GaN, Ir replacing Ga (Ir_{Ga}), charge 0, spin 1, about Cs symmetry, nucleus: Ga with 4 N at 1.91 to 1.95 Å, 3.25 Å from the atom with the most spin, mean of 2 alike by DD-PBE0 on HSE06 geometries (remark: the isotropic part lacks core polarization) -> isotropic ⁶⁹Ga hyperfine coupling a 18.1 MHz, axial ⁶⁹Ga hyperfine coupling b (A∥ = a + 2b) 1.53 MHz
β-Ga₂O₃ in C2/m, monoclinic, Fe replacing Ga next to Si replacing Ga (Fe_{Ga}–Si_{Ga}), charge +1, spin 5/2, on the Ga site with 4 O at a mean 1.84 Å and the Ga site with 6 O at a mean 2.00 Å, about Cs symmetry, nucleus: Ga with 4 O at 1.83 to 1.87 Å, 3.34 Å from the atom with the most spin, mean of 2 alike by DD-PBE0 on HSE06 geometries (remark: the isotropic part lacks core polarization) -> isotropic ⁶⁹Ga hyperfine coupling a 3.81 MHz, axial ⁶⁹Ga hyperfine coupling b (A∥ = a + 2b) 0.73 MHz